Computed values

NiCu4 (C2/m, No. 12) by r²SCAN -> density 9.290 g cm⁻³, mean NN distance 2.500 Å, a-axis lattice constant 7.923 Å, b 3.560 Å, c-axis lattice parameter 5.600 Å, β (conventional cell) 134.9 deg
Ti2SSe3 (P-3m1, No. 164) by r2SCAN+rVV10 -> density 4.720 g cm⁻³, mean NN distance 2.496 Å, a-axis lattice constant 7.001 Å, c-axis lattice parameter 6.045 Å, average distance from the Ti site to its 6 nearest neighbors 2.517 Å
Ru6Zn2SiGe3 (I4mm) by r²SCAN -> density 10.21 g cm⁻³, mean NN distance 2.538 Å, a-axis lattice constant 4.213 Å, c-axis lattice parameter 18.02 Å, average nearest-neighbor distance around Si (CN = 8) 2.546 Å, average nearest-neighbor distance around Ge (CN = 8) 2.562 Å
SiF4 (I-43m) by HSE06+D3 -> density 2.166 g cm⁻³, mean NN distance 1.564 Å [expt.: density 2.18 g/cm³]
CrAs2 (chromium diarsenide) (P-6m2, No. 187) by r²SCAN -> density 6.519 g cm⁻³, mean NN distance 2.400 Å, a-axis lattice constant 3.353 Å, c-axis lattice parameter 5.279 Å, mean first-shell distance at the As site 2.400 Å
GaB3As3Bi (P3m1, No. 156) by r²SCAN -> density 6.340 g cm⁻³, mean NN distance 2.164 Å, a-axis lattice constant 3.644 Å, c-axis lattice parameter 12.20 Å, average distance from the Bi site to its 4 nearest neighbors 2.314 Å
hcp elemental cadmium by GGA-PBEsol -> density 8.885 g cm⁻³, mean NN distance 2.971 Å, a-axis lattice constant 2.971 Å, average distance from the Cd site to its 12 nearest neighbors 3.105 Å [expt.: density 8.642 g/cm³ (hexagonal, 293 K), a = 2.979, c = 5.619 Å (hcp)]
AcSr2NaTe2Se2 (P2/m, No. 10) by HSE06 -> density 5.159 g cm⁻³, mean NN distance 3.173 Å, a-axis lattice constant 7.955 Å, b 4.547 Å, c-axis lattice parameter 7.987 Å, β (conventional cell) 110.9 deg